First-principles data

* Ti2VMn (Fm-3m): revTPSS net spin moment 0.00 Bohr magnetons per atom
* barium manganese selenide (BaMn3Se4) (Pnma, #62): DFT (r2SCAN) net spin moment 0.00 Bohr magnetons per atom
* Mn2ThO6 (P-31m): r2SCAN+U net spin moment 0.00 Bohr magnetons per atom
* Ca2GaSnN3 (Pnma): DFT (r2SCAN) net spin moment 0.00 Bohr magnetons per atom
* Hf-Cr-Sn compound HfCrSn2 (Immm, #71): DFT (r2SCAN) net spin moment 0.00 Bohr magnetons per atom
* zinc palladium scandium fluoride (ZnPdScF7) (P21/c, #14): DFT (r2SCAN) net spin moment 0.00 Bohr magnetons per atom
* Ta-V-Bi compound Ta2VBi (P-3m1, #164): r2SCAN+rVV10 net spin moment 0.00 Bohr magnetons per atom
* sodium iron germanide (NaFeGe) (Pmmn, #59): DFT (r2SCAN) net spin moment 0.00 Bohr magnetons per atom
* barium manganese tantalum oxide (Ba2MnTaO6) (I4/mmm, #139): hybrid DFT (HSE06) net spin moment 0.00 Bohr magnetons per atom
* Fe3O4(OH)·2H2O (Cc, #9): r2SCAN+U+rVV10 net spin moment 0.00 Bohr magnetons per atom
* Sc-Ti-Al compound Sc2TiAl (P4/mmm, #123): DFT (r2SCAN) (remark: the magnetic order is undecided) net spin moment 0.63 Bohr magnetons per atom
* calcium iron copper arsenide (Ca3Fe4Cu2As6) (C2/m, #12): DFT (r2SCAN) net spin moment 0.00 Bohr magnetons per atom
* hafnium oxide (Hf3O) (R-3c, #167): DFT-PBEsol net spin moment 0.00 Bohr magnetons per atom
* In3SbS4 (I-42d, #122): r2SCAN+rVV10 net spin moment 0.00 Bohr magnetons per atom
* strontium yttrium aluminum oxide (Sr2YAlO5) (P42/mnm, #136): DFT (r2SCAN) net spin moment 0.00 Bohr magnetons per atom
* aluminum tungsten oxide (Al12W5O33) (R-3c, #167): DFT (r2SCAN) net spin moment 0.00 Bohr magnetons per atom